DFT results

Task: estimate the r2SCAN+rVV10 with HSE06 band edges result for the I4$_1$md NbAs(103)/P$\bar{4}$m2 AlGaAs$_2$(100) [zincblende (110)] contact, lattice match 2 (remark: this method failed a lab check: a barrier's change between two metals on one substrate).
Answer: electron barrier 0.979 eV and hole barrier 0.771 eV

Task: estimate the r2SCAN+rVV10 result for Im$\bar{3}$m Li(100) on top of P2$_1$/c Pd$_7$Se$_2$(001).
Answer: shortest distance across 2.36 Å and contact potential -1.88 eV